- reduced-density amorphous InGaZnO₄ (ρ = 5.53 g cm⁻³), random atom, undefected: LAK ΔSCF on r²SCAN geometries (remark: not checked against measurements; a learned potential made the glass) Zn 2p core-level shift (CLS) averaged over the 13 sites with 4 O as bonded neighbours and referenced to the mean Zn binding energy in the defect-free film 0.00 eV, Zn 2p core-level shift (CLS) averaged over the 3 sites with 5 O as bonded neighbours and referenced to the mean Zn binding energy in the defect-free film 0.00 eV